First-principles data

alpha-quartz GeO2 (space group P3121), Mg on Ge's site, charge -1, spin 1/2, about C2 symmetry, nucleus: Ge with 4 O at 1.74 to 1.76 Å, 1.74 Å from the atom with the most spin, mean of 2 alike by PBEsol on HSE06 geometries (remark: the isotropic part lacks core polarization) => isotropic ⁷³Ge hyperfine coupling a 13.3 MHz, axial ⁷³Ge hyperfine coupling b (A∥ = a + 2b) -0.22 MHz
Ge, Hg_Ge defect, at the measured lattice, charge 0, spin 1, about C3v symmetry, nucleus: Ge with 4 Ge at 2.44 to 2.46 Å, 4.01 Å from the atom with the most spin, mean of 6 alike by PBEsol on HSE06 geometries (remark: the ground state is unsure; probably depends on the cell's size; sensitive to the k-mesh; the isotropic part lacks core polarization) => isotropic ⁷³Ge hyperfine coupling a -1.05 MHz, axial ⁷³Ge hyperfine coupling b (A∥ = a + 2b) -0.78 MHz
zinc blende Si0.5Ge0.5, Mn_Si defect, an ordered alloy, charge -1, spin 2, about Cs symmetry, nucleus: Ge with 3 Si at 2.37 to 2.38 Å and 1 Mn at 2.46 Å, 2.46 Å from the atom with the most spin by HSE06 hybrid DFT (remark: may be spin-contaminated; the isotropic part lacks core polarization) => isotropic ⁷³Ge hyperfine coupling a 5.05 MHz, axial ⁷³Ge hyperfine coupling b (A∥ = a + 2b) -0.11 MHz
cubic Y2O3 (space group Ia-3), Ge on Y's site next to Si on Y's site, charge +1, spin 1/2, on the Y site with 6 O at a mean 2.28 Å and the Y site with 6 O at a mean 2.28 Å, about C1 symmetry, nucleus: Ge with 3 O at 1.82 to 1.89 Å, part of the defect and with the most spin by HSE06 hybrid DFT (remark: this charge is never the stable one; the isotropic part lacks core polarization) => isotropic ⁷³Ge hyperfine coupling a -775 MHz, axial ⁷³Ge hyperfine coupling b (A∥ = a + 2b) -17.0 MHz